| formula | case | functional | remark | result |
|---|---|---|---|---|
| amorphous ternary oxide containing gallium and zinc in a mole ratio of 5 to 1 | H on metal at an O vacancy holding two H (charge 0) | DFT-r2SCAN | such values missed their lab check, which had only other elements; a learned potential made the glass; some sites include a lasting rearrangement of the glass | mean absolute value of C_Q(H-2) over the 4 sites bonded to 1 Ga plus 1 Zn 0.076 MHz |
| amorphous oxide with a metal composition of In:Ga:Zn = 1:1:4 | H on metal at an O vacancy holding two H (charge +2) | DFT-r2SCAN | such values missed their lab check, which had only other elements; a learned potential made the glass; some sites aren't minima in HSE06 | unsigned quadrupolar coupling C_Q of the ²H nucleus, average of 6 sites 0.050 MHz; smallest ²H NMR quadrupolar coupling magnitude C_Q in a set of 6 sites 0.040 MHz; largest absolute ²H quadrupole coupling constant C_Q among 6 sites 0.062 MHz; 1σ scatter of absolute ²H C_Q values over 6 sites 0.010 MHz |
| amorphous ternary oxide containing indium and zinc in a mole ratio of 1 to 1 | H on metal at interstitial H (charge -1) | HSE06 on r2SCAN geometries | such values missed their lab check, which had only other elements; a learned potential made the glass; some sites may ionize in a larger cell; some sites aren't minima in HSE06; some sites include a lasting rearrangement of the glass; most sites probably have a lower form | mean absolute value of C_Q(H-2) over the 9 sites bonded to 1 In plus 1 Zn 0.069 MHz; mean absolute value of C_Q(H-2) over the 3 sites bonded to 1 In plus 2 Zn 0.052 MHz; size of the quadrupole coupling C_Q of ²H, mean over the 5 sites where it's bonded to 2 Zn 0.054 MHz |
| amorphous ternary oxide containing indium and zinc in a mole ratio of 2 to 1 | hydroxyl's H at interstitial H (charge -1; with two electrons trapped on metals) | LAK on r2SCAN geometries | such values missed their lab check, which had only other elements; a learned potential made the glass; most sites may ionize in a larger cell; some sites aren't minima in HSE06; most sites include a lasting rearrangement of the glass; most sites are probably less stable than at charge +1 | unsigned quadrupolar coupling C_Q of the ²H nucleus, average of 33 sites 0.247 MHz; smallest ²H NMR quadrupolar coupling magnitude C_Q in a set of 33 sites 0.194 MHz; largest absolute ²H quadrupole coupling constant C_Q among 33 sites 0.307 MHz; 1σ scatter of absolute ²H C_Q values over 33 sites 0.028 MHz; mean magnitude of the nuclear quadrupole coupling constant C_Q of ²H over the 6 sites whose O is bonded to 2 In 0.249 MHz; unsigned quadrupolar coupling C_Q of the ²H nucleus, average of the 7 sites where its oxygen atom has bonds to 2 In and 1 Zn 0.246 MHz |
| amorphous In-Ga-Zn oxide (In:Ga:Zn = 3:1:2) | H on metal at an O vacancy holding one H (charge +1) | LAK on r2SCAN geometries | such values missed their lab check, which had only other elements; a learned potential made the glass; some sites aren't minima in HSE06; some sites include a lasting rearrangement of the glass | mean absolute value of C_Q(H-2) over the 3 sites bonded to 1 In plus 1 Ga 0.062 MHz |
| amorphous oxide with a metal composition of In:Ga:Zn = 1:1:2 | hydroxyl's H at interstitial H (charge -1; with two electrons trapped on metals) | HSE06 on r2SCAN geometries | such values missed their lab check, which had only other elements; a learned potential made the glass; most sites may ionize in a larger cell; some sites aren't minima in HSE06; most sites include a lasting rearrangement of the glass; most sites are probably less stable than at charge +1 | unsigned quadrupolar coupling C_Q of the ²H nucleus, average of 33 sites 0.236 MHz; smallest ²H NMR quadrupolar coupling magnitude C_Q in a set of 33 sites 0.118 MHz; largest absolute ²H quadrupole coupling constant C_Q among 33 sites 0.305 MHz; 1σ scatter of absolute ²H C_Q values over 33 sites 0.051 MHz; unsigned quadrupolar coupling C_Q of the ²H nucleus, average of the 3 sites where its oxygen atom has bonds to 1 Ga and 1 Zn 0.198 MHz; unsigned quadrupolar coupling C_Q of the ²H nucleus, average of the 3 sites where its oxygen atom has bonds to 2 In and 1 Ga 0.198 MHz |
| amorphous ternary oxide containing indium and gallium in a mole ratio of 1 to 2 | hydroxyl's H at interstitial H (charge +1) | HSE06 on r2SCAN geometries | such values missed their lab check, which had only other elements; a learned potential made the glass; some sites aren't minima in HSE06; some sites include a lasting rearrangement of the glass | unsigned quadrupolar coupling C_Q of the ²H nucleus, average of the 10 sites where its oxygen atom has bonds to 1 In and 1 Ga 0.242 MHz; unsigned quadrupolar coupling C_Q of the ²H nucleus, average of the 4 sites where its oxygen atom has bonds to 1 In and 2 Ga 0.219 MHz |
| amorphous oxide with a metal composition of In:Ga:Zn = 2:1:2 | H on metal at an O vacancy holding one H (charge +1) | DFT-r2SCAN | such values missed their lab check, which had only other elements; a learned potential made the glass; some sites include a lasting rearrangement of the glass | size of the quadrupole coupling C_Q of ²H, mean over the 3 sites where it's bonded to 2 Zn 0.053 MHz |